r²SCAN on r²SCAN+rVV10 geometries gives a surface Si atom (bonded to Si and 2 Ge, and to O of the adsorbate; 2.7 Å below the adsorbate-free surface's top heavy atom) beside intact adsorbed O2 on Cl/Si0.5Ge0.5(100)-(2×1) with two Cl per dimer, one on each atom (coverage 0.82 per nm²) (remark: one random arrangement of the alloy; at best metastable, as a reacted form is lower; a bond of the surface opens) an atoms-in-molecules (AIM) charge on Si in the ground state of 1.04 e and a final-state Bader charge of Si, including the core-hole charge of 0.03 e.